First-principles data

amorphous InGaZnO$_{4}$ with a low mass density of 5.24 g cm⁻³, O atom (bonded to 1 In, 1 Ga and 1 Zn; 3.47 Å from the defect) at interstitial H (charge +1; as a hydroxyl; nearest metals In at 2.6 Å, Zn at 2.7 Å, Zn at 2.7 Å, Zn at 2.7 Å and Ga at 3.3 Å) | DFT-r2SCAN (remark: such values missed their lab check; a learned potential made the glass) | ¹⁷O quadrupolar coupling constant C_Q 4.27 MHz | asymmetry parameter η of the electric field gradient tensor 0.24